DFT results

At the transition-state theory on r²SCAN+rVV10 level, bis(tert-butylimido)bis(dimethylamido)molybdenum adsorbed on a full inhibitor layer of butanethiol (bound by BuSH → C4H9S* + ½ H2; 5.6 per nm²), less one molecule per cell, on bare TiN(100) (1.78 nm² cell) (remark: not checked against measurements; its electronic state is in doubt; the reference layer relaxed to a lower form; with estimated vibrations) shows a decadic logarithm of the molecular desorption rate constant in s⁻¹ at 150 °C of 12.4.

According to transition-state theory on HSE06-D3(BJ)//r²SCAN+rVV10, MoF6 adsorbed on a full inhibitor layer of (dimethylamino)trimethylsilane (bound by SiMe3(NMe2) + H* → SiC3H9* + C2H7N; 2.8 per nm²), less one molecule per cell, on amorphous SiO2 with 4.1 OH per nm² (1.45 nm² cell) (remark: not checked against measurements; one patch of a glass that a learned potential made; the slab has a lower form; with estimated vibrations) has a decadic logarithm of the molecular desorption rate constant in s⁻¹ at 250 °C of 12.4 and a decadic logarithm of the molecular desorption rate constant in s⁻¹ at 400 °C of 13.1.

At the transition-state theory on optB88-vdW//r²SCAN+rVV10 level, tetrakis(dimethylamido)hafnium adsorbed on a full inhibitor layer of methoxytrimethylsilane (bound by SiMe3(OMe) → SiC4H11O* + ½ H2; 2.5 per nm²) on Ru(0001) (clean surface) (surface cell area 1.57 nm²) (remark: not checked against measurements; with estimated vibrations) shows a decadic logarithm of the molecular desorption rate constant in s⁻¹ at 150 °C of 9.8, a decadic logarithm of the molecular desorption rate constant in s⁻¹ at 250 °C of 11.6 and a decadic logarithm of the molecular desorption rate constant in s⁻¹ at 350 °C of 12.8.

At the transition-state theory on rev-vdW-DF2//r²SCAN+rVV10 level, bis(cyclopentadienyl)dihydridomolybdenum adsorbed on Si(100)-(2×1) with two H per dimer, one on each dimer atom (surface cell area 1.18 nm²) (remark: not checked against measurements) shows a decadic logarithm of the molecular desorption rate constant in s⁻¹ at 150 °C of 12.5.

According to transition-state theory on r²SCAN+rVV10, tricarbonyl(2,3-dimethylbutadiene)ruthenium adsorbed on a full inhibitor layer of acetic acid (bound by AcOH → C2H3O2* + ½ H2; 6.7 per nm²), less one molecule per cell, on Cu(111) (clean surface) (surface cell area 1.48 nm²) (remark: not checked against measurements; the inhibitors move aside, over an unknown barrier; with estimated vibrations) has a decadic logarithm of the molecular desorption rate constant in s⁻¹ at 150 °C of 12.2.

At the transition-state theory on optB88-vdW//r²SCAN+rVV10 level, MoCl5 adsorbed on a full inhibitor layer of pivalic acid (bound by tBuCOOH + NH2* → C5H9O2* + NH3; 3.4 per nm²) on amorphous Si3N4 with 4.3 NH2 and 4.3 NH per nm² (1.16 nm² cell) (remark: not checked against measurements; one patch of a glass that a learned potential made; the slab has a lower form; with estimated vibrations) shows a decadic logarithm of the molecular desorption rate constant in s⁻¹ at 250 °C of 11.2, a decadic logarithm of the molecular desorption rate constant in s⁻¹ at 400 °C of 12.4 and a decadic logarithm of the molecular desorption rate constant in s⁻¹ at 550 °C of 13.2.

According to transition-state theory on optB88-vdW//r²SCAN+rVV10, a full inhibitor layer of imidazole (bound by imidazole → imidazole*) on amorphous Al2O3 with 7.2 OH per 100 Å² of surface (in-plane cell area 1.11 nm², areal density of 1.8 molecules/nm²) (remark: r2SCAN+rVV10 missed its lab check on layers' densities and losses; one more molecule would fit; one patch of a glass that a learned potential made; the slab has a lower form) has a decadic logarithm of the molecular desorption rate constant in s⁻¹ at 150 °C of 6.0, a decadic logarithm of the molecular desorption rate constant in s⁻¹ at 250 °C of 8.2, a decadic logarithm of the molecular desorption rate constant in s⁻¹ at 350 °C of 9.6 and a decadic logarithm of the molecular desorption rate constant in s⁻¹ at 450 °C of 10.6.

According to transition-state theory on HSE06-D3(BJ)//r²SCAN+rVV10, H2 adsorbed on a full inhibitor layer of butylphosphonic acid (bound by BuPO3H2 + OH* → PC4H10O3* + H2O; 3.3 per nm²) on amorphous HfO2 with 6.7 OH per 100 Å² of surface (surface cell area 1.19 nm²) (remark: r2SCAN+rVV10 missed its lab check on layers' densities and losses; one patch of a glass that a learned potential made) has a decadic logarithm of the molecular desorption rate constant in s⁻¹ at 150 °C of 11.8, a decadic logarithm of the molecular desorption rate constant in s⁻¹ at 250 °C of 11.7, a decadic logarithm of the molecular desorption rate constant in s⁻¹ at 350 °C of 11.6 and a decadic logarithm of the molecular desorption rate constant in s⁻¹ at 450 °C of 11.5.

At the transition-state theory on rev-vdW-DF2//r²SCAN+rVV10 level, tetraisopropoxohafnium adsorbed on a full inhibitor layer of acetylacetone (enol) (bound by Hacac → C5H7O2* + ½ H2; 2.7 per nm²), less one molecule per cell, on bare W(110) (1.48 nm² cell) (remark: not checked against measurements; with estimated vibrations) shows a decadic logarithm of the molecular desorption rate constant in s⁻¹ at 150 °C of 10.8.

According to transition-state theory on ωB97M-V//r²SCAN+rVV10, HfCl4 adsorbed on a full inhibitor layer of ethanol (bound by EtOH + OH* → C2H5O* + H2O; 4.7 per nm²) on amorphous Ta2O5 with 4.7 OH per 100 Å² of surface (surface cell area 1.27 nm²) (remark: not checked against measurements; one patch of a glass that a learned potential made; the slab has a lower form; with estimated vibrations) has a decadic logarithm of the molecular desorption rate constant in s⁻¹ at 150 °C of 11.9 and a decadic logarithm of the molecular desorption rate constant in s⁻¹ at 250 °C of 12.8.